Pd4GaAl3 [R-3m] by DFT-r2SCAN => Pd 4d partial density of states at the Fermi level per eV per Pd atom 0.20, Ga 4s partial density of states at the Fermi level per eV per Ga atom 0.077, Ga 4p partial density of states at the Fermi level per eV per Ga atom 0.29, Al 3p partial density of states at the Fermi level per eV per Al atom 0.29